Simulation summary

K$_2$InGaSn$_4$ (Cc), temperature: 600, carriers: holes, doping: 19 by AMSET, without screening, in r²SCAN with spin-orbit coupling → thermoelectric power from AMSET for 10¹⁹ holes/cm³ at 600 K 358 μV/K